Calculated properties

optB86b-vdW+U+SOC gives Al2NiY [Cmcm] a density of states within about 0.2 eV of the Fermi level of 0.474 states/eV per atom.
optB88-vdW predicts that InSc4YN6 [P3m1] (remark: doubtful: it includes the strain energy of another functional's geometry) has an energy of formation of -1.98 eV per atom.
r2SCAN gives Cd3Hg4Se2Te5 [R3m] a volume of 33.6 Å³ per atom.
HSEsol gives FeCo10Ni [Pmm2] (at 20 GPa) a density of states within about 0.4 eV of the Fermi level of 0.306 states/eV per atom, a spin polarisation near the Fermi level of -38.26 % and a largest spin moment on one atom of 3.024 μB.
r2SCAN gives SrO2 (strontium dioxide) [Pnma] a hole mass (harmonic mean over directions) of 1.655 m_e.
HSE06 gives Ga2Rh2ZrHfMg2 [Fmm2] a density of states within about 0.4 eV of the Fermi level of 0.346 states/eV per atom.
revPBE0 gives In2Ga2S3Te [Pm] a theoretical band gap of 2.33 eV.
r²SCAN+D3(BJ) gives Sb2SSeTe [C2/m] a lowest optical phonon at the zone centre (negative if imaginary) of 44.82 cm⁻¹.
PET-MAD-S 1.6 (machine-learned potential) predicts that InSbS2 [C2/m] (remark: without LO-TO splitting) has a top optical phonon of 335 cm⁻¹.
PBEsol gives GaInLa2C2O2 [P3m1] a hole mass (harmonic mean over directions) of 0.798 m_e, a shear modulus (Hill average) of 59.77 GPa, a Young's modulus (Hill average) of 154.7 GPa, an elastic constant C11 of 215.7 GPa and an elastic constant C12 of 87.18 GPa.
LDA predicts that UNi2In [Fm-3m] has a density of states within about 0.2 eV of the Fermi level of 1.452 states/eV per atom and a mean Fermi velocity of 1.932 10⁵ m/s.
PET-OMat-S (machine-learned potential) gives LiMgSc8Cu2Zn4 [P2/m] an energy of formation of -0.24 eV per atom.